Computed values

[r²SCAN on r²SCAN+rVV10 geometries] bare Rh(111), surface Rh atom (bonded to 9 Rh, and to N of the adsorbate; 0.2 Å above the adsorbate-free surface's top heavy atom) beside reacted N2O (split into N2 (on Rh) and O (on Rh)), coverage 1.01 per nm² (remark: other products may be lower): Q_Bader of Rh (ground state) = 0.15 e, net Bader charge of the core-ionized rhodium atom, core-hole charge included = 0.02 e